DFT results

VTiO4 (Cmmm), on the lattice of GeTiO4; PBE; ⟨dNN⟩ 1.935 Å; average V-site bond length (6 nearest neighbors) 1.933 Å
SrInAlO4 (R3m), at the lattice parameters of CaInAlO4; PBEsol; ⟨dNN⟩ 1.984 Å; average Sr-site bond length (4 nearest neighbors) 2.231 Å
InGa3Te4 (P3m1), +3% (0001) biaxial strain, out-of-plane dimension fixed; PBE+D3(BJ); ⟨dNN⟩ 2.656 Å; shortest Te–neighbor distance in the first coordination shell 2.735 Å; longest center-to-vertex distance in the Te coordination polyhedron 2.842 Å
Sn2S2SeTe (P3m1), at the lattice parameters of Mo2S2SeTe; rVV10; ⟨dNN⟩ 2.704 Å; average Sn-site bond length (6 nearest neighbors) 2.809 Å
Hf2ZrTi2N5 (Imm2), +3% (001) biaxial strain, out-of-plane dimension fixed; PBEsol; ⟨dNN⟩ 2.207 Å; shortest Hf–neighbor distance in the first coordination shell 2.208 Å; longest center-to-vertex distance in the Hf coordination polyhedron 2.275 Å
VSe2, two-dimensional crystal, +1.5% equibiaxial in-plane strain; PBEsol (remark: not the ground state); ⟨dNN⟩ 2.472 Å; thickness between the outermost atoms 3.131 Å; shortest V–neighbor distance in the first coordination shell 2.472 Å; longest center-to-vertex distance in the V coordination polyhedron 2.472 Å
Fe2HfSi2 (Pbcm), -4.5% (100) biaxial strain, out-of-plane dimension fixed; PBE; ⟨dNN⟩ 2.332 Å; shortest Hf–neighbor distance in the first coordination shell 2.639 Å; longest center-to-vertex distance in the Hf coordination polyhedron 3.188 Å
GeSb2Te4, two-dimensional crystal, at the lattice parameters of SnSb2Te4; PBEsol; ⟨dNN⟩ 2.977 Å; thickness between the outermost atoms 10.56 Å; average Ge-site bond length (6 nearest neighbors) 2.971 Å
HfTi3O8 (P-4m2), [110], [001] shear strain component = +6.75%; PBE (remark: doubtful: the cells may differ in a second way, such as a distortion that only some of them made, so their differences needn't come from the stated change); ⟨dNN⟩ 1.951 Å; shortest Ti–neighbor distance in the first coordination shell 1.893 Å; longest center-to-vertex distance in the Ti coordination polyhedron 2.064 Å
Ge4S2SeTe (Pm), +2% biaxial strain in the (001) plane, other dimensions held; rev-vdW-DF2; ⟨dNN⟩ 2.514 Å; shortest Ge–neighbor distance in the first coordination shell 2.412 Å; longest center-to-vertex distance in the Ge coordination polyhedron 2.624 Å
CoCuCr4O8 (F-43m), at the lattice parameters of CoCuRh4O8; PBEsol; ⟨dNN⟩ 1.996 Å; average Cr-site bond length (6 nearest neighbors) 2.007 Å
CdZn2Ga2O6 (R3m), at the lattice parameters of CdZn2In2O6; PBE; ⟨dNN⟩ 2.080 Å; average distance from the Ga site to the atoms in its nearest-neighbour shell 2.134 Å